First-principles data

Task: estimate the DFT-r2SCAN result for ordered Ga0.2In0.8P0.4As0.6 (space group Imm2, No. 44) ((001) in-plane biaxial strain of +2%).
Answer: frequency of the lowest Γ-point optical mode (negative values denote imaginary frequencies) 47.97 cm⁻¹

Q: What does HSEsol give for intermetallic La2PtAl3 (space group R-3m, No. 166) (1 GPa)?
A: The frequency of the lowest Γ-point optical mode (negative values denote imaginary frequencies) is 86.98 cm⁻¹.

Q: What does DFT-r2SCAN give for intermetallic Fe3Rh (space group Pm-3m, No. 221) (remark: not the ground state)?
A: The frequency of the lowest Γ-point optical mode (negative values denote imaginary frequencies) is 151.0 cm⁻¹.

Q: What does DFT-r2SCAN give for Mg2SiO4 (space group Cmc21) (at 20 GPa)?
A: The frequency of the lowest Γ-point optical mode (negative values denote imaginary frequencies) is 119.0 cm⁻¹, the average high-frequency dielectric constant is 3.030 and the static refractive index n(0) averaged over directions is 1.741.
Experiment gives Mg2SiO4 (olivine) at ambient pressure a refractive index of 1.651 (at 589 nm, mean index).

Q: What does rVV10 give for NO2 (space group P-1, No. 2)?
A: The frequency of the lowest Γ-point optical mode (negative values denote imaginary frequencies) is 67.68 cm⁻¹.

Q: What does DFT-PBEsol give for Zn6HgS6Se (space group R3m)?
A: The frequency of the lowest Γ-point optical mode (negative values denote imaginary frequencies) is 23.85 cm⁻¹.

Q: What does rVV10 give for HfSnSe2Te2 (space group C2/m, No. 12)?
A: The frequency of the lowest Γ-point optical mode (negative values denote imaginary frequencies) is 19.38 cm⁻¹.

Q: What does DFT-PBEsol give for ordered Mg0.6Zn0.4O (space group R-3m, No. 166) ((0001) in-plane biaxial strain of +1.6%)?
A: The frequency of the lowest Γ-point optical mode (negative values denote imaginary frequencies) is 91.03 cm⁻¹, the Tr(κ_L)/3 at 300 K is 7.614 W/(m K), the basal-plane (⊥ c) lattice thermal conductivity at T = 300 K is 8.795 W/(m K), the κ_L along the c axis at 300 K is 5.252 W/(m K) and the average lattice thermal conductivity of the isotopically pure crystal at 300 K is 7.765 W/(m K).

Q: What does DFT-PBEsol give for half-Heusler VRuSb?
A: The frequency of the lowest Γ-point optical mode (negative values denote imaginary frequencies) is 194.4 cm⁻¹, the Tr(κ_L)/3 at 300 K is 15.33 W/(m K) and the average lattice thermal conductivity of the isotopically pure crystal at 300 K is 15.70 W/(m K).

Task: estimate the EAM (force field) result for intermetallic TaNi5 (space group Cmmm, No. 65) ((001) in-plane biaxial strain of -1.5%).
Answer: frequency of the lowest Γ-point optical mode (negative values denote imaginary frequencies) 144.3 cm⁻¹

Task: estimate the DFT-PBEsol result for ErPdBi (space group F-43m).
Answer: frequency of the lowest Γ-point optical mode (negative values denote imaginary frequencies) 113.8 cm⁻¹

Q: What does PET-OMAD-S+D3(BJ) (machine-learned potential) give for the zirconium selenide ZrSe5 (space group Cmcm, No. 63) (uniaxial strain ε = -2.4% along [001])?
A: The frequency of the lowest Γ-point optical mode (negative values denote imaginary frequencies) is 30.79 cm⁻¹.

Task: estimate the DFT-r2SCAN result for BaB2HfO6 (space group R-3, No. 148).
Answer: frequency of the lowest Γ-point optical mode (negative values denote imaginary frequencies) 75.67 cm⁻¹, average high-frequency dielectric constant 3.196, static refractive index n(0) averaged over directions 1.788 and birefringence n_∥ − n_⊥ relative to the optic axis -0.133

Q: What does DFT-PBEsol give for ordered W1.5Mo0.5AlC (space group P3m1, No. 156)?
A: The frequency of the lowest Γ-point optical mode (negative values denote imaginary frequencies) is 60.17 cm⁻¹, the basal-plane ρ_e-ph at 300 K is 21.80 micro-ohm cm, the c-axis electron-phonon resistivity at 300 K is 54.95 micro-ohm cm, the e-ph coupling constant is 0.594 and the conduction-electron mean free path at 300 K is 4.303 nm.

Task: estimate the DFT-PBEsol result for the tungsten indium silicide W2InSi3 (space group P4mm, No. 99).
Answer: frequency of the lowest Γ-point optical mode (negative values denote imaginary frequencies) 116.4 cm⁻¹, basal-plane ρ_e-ph at 300 K 22.51 micro-ohm cm, c-axis electron-phonon resistivity at 300 K 400.9 micro-ohm cm, e-ph coupling constant 0.235 and conduction-electron mean free path at 300 K 7.263 nm

Task: estimate the DFT-HSE06 result for RbCsAg3AuAs2 (space group Cm, No. 8).
Answer: frequency of the lowest Γ-point optical mode (negative values denote imaginary frequencies) 25.40 cm⁻¹